With HSE06-D3//r2SCAN+rVV10, we obtain for WF$_{6}$ adsorbed on α-cristobalite SiO$_{2}$(101) with 4.9 F per nm² (0.61 intact molecules per nm²) (remark: not checked against measurements) an adsorption energy (negative if bound) of -0.34 eV. With r2SCAN+rVV10, we obtain for MgCp2 adsorbed on Si(100)-(2×1), with one OH and one H on each dimer, and every OH on the same side of the row (coverage 0.85 per nm², intact) (remark: not checked against measurements) an adsorption energy (negative if bound) of -0.69 eV. Calculations on W(CO)$_{6}$ on fluorinated monoclinic HfO$_{2}$($\bar{1}$11) with 18.3 F/nm² (0.76 intact molecules per nm²) with r2SCAN+rVV10 (remark: not checked against measurements; the surface is metastable, as it has a lower form; a bond of the surface opens) yield an adsorption energy (negative if bound) of -0.72 eV. With r2SCAN+rVV10, we obtain for 1,3-dimethylimidazol-2-ylidene adsorbed on amorphous Al2O3 with 7.2 OH per nm² (0.90 intact molecules per nm²) (remark: not checked against measurements; one small patch, and a learned potential made the glass; the surface is metastable, as it has a lower form) an adsorption energy (negative if bound) of -1.90 eV.